According to transition-state theory on rev-vdW-DF2//r²SCAN+rVV10, the reaction [C2H3O2]* + Mo(CO)6 → [C2H3O2]Mo(CO)5* + CO at a full inhibitor layer of acetic acid (bound by AcOH + OH* → C2H3O2* + H2O; 3.4 per nm²) on amorphous SiO2 with 4.1×10¹⁴ OH/cm² (in-plane cell area 1.45 nm², pressure of the gas 10 Pa) (remark: not checked against measurements; from a constrained structure, not a true saddle; one patch of a glass that a learned potential made; the slab has a lower form; with estimated vibrations) has a log10 of the net rate per site in s⁻¹, ignoring competing reactions (150 °C) of -10.9, a log10 of the net rate per site in s⁻¹, ignoring competing reactions (250 °C) of -8.9 and a log10 of the net rate per site in s⁻¹, ignoring competing reactions (350 °C) of -7.4.